Calculated properties

We ran HSE06 on V_O–2H complex near the interface of a-HfO2 on a-InGaZn4O7 (5.4 angstroms inside the HfO2 (amorphous) from interface 1) (remark: one site in one model; the defect moves or rebonds away from this site; a lower structure may be missing; not checked against measurements) and found that its E_b relative to 2 free H atoms (positive if bound), at fixed charge q = +2 is 4.26 eV.
When a Zn vacancy with added 2 H near the interface of amorphous Al2O3 on amorphous InGaZn4O7 (2.4 Å into the amorphous InGaZn4O7 from interface 1) is calculated with HISS (remark: one site in one model; includes a wider rearrangement of the stack; not checked against measurements), the E_b relative to 2 free H atoms (positive if bound), at fixed charge q = 0 is 10.72 eV, the binding energy against dissociation into 2 free H atoms (positive = bound), at E_F = E_V of amorphous InGaZn4O7 is 11.51 eV, the binding energy of 2 H relative to free atoms (positive = bound), with the Fermi level at midgap of amorphous InGaZn4O7 is 9.43 eV and the total detachment energy of 2 H to free atoms, Fermi level at the conduction band edge of amorphous InGaZn4O7 is 6.03 eV.
When V_O–2H complex near the interface of a-Al2O3 on a-InGa3Zn2O8 (2.6 angstroms inside the InGa3Zn2O8 (amorphous) from interface 1) is calculated with HISS (remark: one site in one model; includes a wider rearrangement of the stack; not checked against measurements), the total detachment energy of 2 H to free atoms, Fermi level at the conduction band edge of amorphous InGa3Zn2O8 is 5.47 eV.
We ran HSE06 on an O vacancy with added 2 H near the interface of amorphous Al2O3 on amorphous InGaZnO4 (6.6 Å into the amorphous InGaZnO4 from interface 2) (remark: one site in one model; includes a wider rearrangement of the stack; not checked against measurements) and found that its total detachment energy of 2 H to free atoms, Fermi level at the conduction band edge of amorphous InGaZnO4 is 5.37 eV.
When an O vacancy with added 2 H near the interface of amorphous SiO2 on amorphous InGaZnO4 (model 2) (1.8 Å into the amorphous SiO2 from interface 2) is calculated with HISS (remark: one site in one model; not checked against measurements), the E_b relative to 2 free H atoms (positive if bound), at fixed charge q = +2 is 5.03 eV, the E_b relative to 2 free H atoms (positive if bound), at fixed charge q = +1 is 4.01 eV, the E_b relative to 2 free H atoms (positive if bound), at fixed charge q = 0 is 4.89 eV and the total detachment energy of 2 H to free atoms, Fermi level at the conduction band edge of amorphous InGaZnO4 is 4.89 eV.
We ran HSE06 on V_O–2H complex near the interface of a-HfO2 on a-InGa3Zn2O8 (2.5 angstroms inside the InGa3Zn2O8 (amorphous) from interface 1) (remark: one site in one model; includes a wider rearrangement of the stack; a lower structure may be missing; not checked against measurements) and found that its E_b relative to 2 free H atoms (positive if bound), at fixed charge q = +2 is 5.85 eV.